Simulation summary

Compound & Symmetry & Case & Method & Quadrupole coupling eQVzz/h of ²⁷Al [MHz] & Net spin on the atom (in its Voronoi cell) [electrons] \\
\hline
theta-Al$_{2}$O$_{3}$ & C2/m, #12 & missing Al atom paired with a H interstitial, charge +1, spin 3/2, on the Al site with 4 O at a mean 1.77 Å, about Cs symmetry, nucleus: Al with 4 O at 1.75 to 1.80 Å, 3.38 Å from the atom with the most spin, mean of 2 alike & DD-PBE0 on HSE06 geometries & -8.67 & -0.004 \\
wurtzite AlN & - & C at the N position paired with Ti at the Al position, charge -1, spin 1/2, about Cs symmetry, nucleus: Al with 4 N at 1.85 to 1.91 Å, 3.14 Å from the atom with the most spin, mean of 2 alike & DD-PBE0 on HSE06 geometries & -3.79 & 0.010 \\